According to DFT-PBEsol, Li5MgSi2 (space group P-4m2) has a theoretical band gap of 0.00 eV.

At the DFT-r2SCAN level, Ir$_3$Zr$_5$N (space group P6$_3$/mcm) shows a fully quasi-harmonic mean linear thermal expansivity at room temperature computed with r2SCAN of 10.0 ppm/K and a proportion of the positive part of the thermal expansion coefficient α at room temperature cancelled by phonons with Grüneisen parameter γ < 0, from the r2SCAN functional of 0.0 %.

According to r²SCAN+rVV10 with independent particles and HSE06's gap, at long wavelengths, CsSbS$_2$ (space group C2/c) (gap: HSE06, wavelength: 589, thickness: 500) has a long-wavelength refractive index (IPA) of 2.24 and a static birefringence Δn (IPA) of 0.518.

At the DFT-HSE06 level, Hg2AsCl (space group P2/m) shows a theoretical band gap of 0.78 eV.

According to r²SCAN+rVV10, AuRh$_3$Ba$_2$ (space group R$\bar{3}$m) has a magnetic moment of 0.00 μ_B/atom.

At the DFT-r2SCAN level, K2CaZrO4 (space group C2/m) shows a theoretical band gap of 3.90 eV.

At the DFT-r2SCAN level, Al$_4$Ni$_3$ (space group P4/mmm) shows an average volume per atom of 13.1 Å³ per atom.

At the DFT-r2SCAN level, RbP$_3$Te$_2$O$_{12}$ (space group R$\bar{3}$c) shows a D$_{calc}$ of 3.54 g/cm³, an E$_{hull}$ (compound itself excluded from the hull) of 53 meV atom⁻¹ and a cohesive energy of 4.64 eV/atom.

According to DFT-PBEsol, Rh$_4$SrGe$_6$ (space group P$\bar{6}$m2) has a formation energy per atom of -0.53 eV/atom.

At the r²SCAN+rVV10, from the optical spectrum level, NaTh2Se6 (space group Pmm2) shows a plasma frequency of the Drude term of 4.04 eV.

According to DD-r²SCANH with spin-orbit coupling, LaF$_3$ (space group P6$_3$/mmc) has an offset of the lowest direct gap above the band gap computed with DD-r²SCANH of 0.15 eV.

According to r²SCAN, for the best-conducting or the mean polarisation, HgCs$_6$C$_{48}$ (space group P6/mmm) has a lowest plasmon energy ħω_p (highest-conductivity or averaged polarization) of 2.31 eV.